{"formula": "four-coordinate vacancy adjacent to Sc and Y in the polar phase of HfO₂ (Δμ(O) = −2 eV)", "xc": "VASP (HSE06 single points, Freysoldt)", "thermal trap depth of the first electron [eV]": 1.97, "E_relax for the first trapped electron [eV]": 1.19}